Task: estimate the SevenNet-l3i5 (machine-learned potential) result for hexagonal CsVBr3 (P6_3/mmc, hexagonal) (+1.5% isotropic strain within the (10-10) plane) (remark: not the ground state).
Answer: energy relative to the unstrained cell 1.110 meV/atom and mean in-plane stress, positive in tension 0.338 GPa

Q: What does PBEsol give for trigonal GaAlAsSb (P3m1, trigonal) (remark: without LO-TO splitting)?
A: The top optical phonon is 354 cm-1.